First-principles data

monoclinic Ca$_{2}$Ti$_{2}$SnO$_{8}$ (C2/m), +3% [001] uniaxial strain | LDA | reciprocal of the direction-averaged inverse hole effective mass: 2.429 mₑ
monoclinic Pd$_{2}$PtCd$_{2}$S$_{8}$ (C2/m) | r2SCAN (remark: doubtful) | reciprocal of the direction-averaged inverse hole effective mass: 2.878 mₑ
monoclinic Pb$_{3}$ZrTiSnO$_{9}$ (Cm) | r2SCAN | reciprocal of the direction-averaged inverse hole effective mass: 0.732 mₑ
monoclinic BeAs$_{2}$ (C2/c), P = 16 GPa | TM | reciprocal of the direction-averaged inverse hole effective mass: 0.172 mₑ
α-SnSe, sheared by +4.5% between the [100] and [001] axes | r2SCAN+rVV10 | reciprocal of the direction-averaged inverse hole effective mass: 0.304 mₑ | strain energy per atom: 3.335 meV per atom | shear stress τ: 0.860 GPa [expt.: unstrained SnSe (orthorhombic, distorted NaCl, Pnma): hole mass 0.15 m_e]
monoclinic In$_{4}$SiS$_{4}$ (Cc), +2% [010] uniaxial strain | r2SCAN | reciprocal of the direction-averaged inverse hole effective mass: 0.279 mₑ
monoclinic CsKI$_{2}$O$_{6}$ (Pm), (001)-plane biaxial strain: +0.75% | vdW-DF-cx | reciprocal of the direction-averaged inverse hole effective mass: 1.089 mₑ
triclinic C$_{9}$H$_{6}$AuClN$_{3}$PS$_{3}$ (P-1), P = 6 GPa | r2SCAN+D4 | reciprocal of the direction-averaged inverse hole effective mass: 1.333 mₑ
cubic Cs$_{2}$CdZnF$_{6}$ (Fm-3m) | HSE06 (remark: doubtful) | reciprocal of the direction-averaged inverse hole effective mass: 1.067 mₑ
Pb3ZrSn2O9 (Cm) | LAK (remark: doubtful) | reciprocal of the direction-averaged inverse hole effective mass: 1.020 mₑ
BaSr2Sc4O9 (R-3m) | r2SCAN | reciprocal of the direction-averaged inverse hole effective mass: 1.302 mₑ
KLaSiSe2S2 (P21) | PBEsol (remark: doubtful) | reciprocal of the direction-averaged inverse hole effective mass: 1.111 mₑ
SrPbSn2O6 (I-42m) | LAK | reciprocal of the direction-averaged inverse hole effective mass: 1.605 mₑ | median energy of optical excitations: 7.895 eV
tetragonal Cs$_{2}$GeCl$_{5}$Br (I4mm), +3% uniaxial deformation along [001], cell otherwise fixed | PBEsol | reciprocal of the direction-averaged inverse hole effective mass: 1.443 mₑ | strain energy per atom: 0.335 meV per atom | uniaxial stress (+ tensile, − compressive): 0.476 GPa
rhombohedral InGa$_{3}$S$_{4}$ (R3m), P = 2 GPa | rev-vdW-DF2 | reciprocal of the direction-averaged inverse hole effective mass: 0.298 mₑ
orthorhombic Ga$_{5}$AlP$_{2}$As$_{4}$ (Pmm2), sheared by +1.8% between the [010] and [001] axes | r2SCAN | reciprocal of the direction-averaged inverse hole effective mass: 0.189 mₑ | strain energy per atom: 1.408 meV per atom | shear stress τ: 1.145 GPa